DFT results

At the PBEsol level, TiNiAl2 (Cmcm, orthorhombic) shows a cell volume per atom of 14.2 Å^3/atom.
According to PET-MAD-S 1.6 (machine-learned potential), Hg8S6TeSe (Pm, monoclinic) has a transverse wave speed c_T in a polycrystalline solid of 1.313 km/s and a θ_D from elastic constants of 146.1 K.
At the HSE06 level, Ge6SSeTe4 (P3m1, trigonal) shows a calculated electronic band gap of 0.79 eV.
According to HSE06, Ta2Zr2GeSi (P4mm, tetragonal) (remark: without LO-TO splitting) has a highest-frequency Γ mode without LO–TO splitting of 394 cm-1.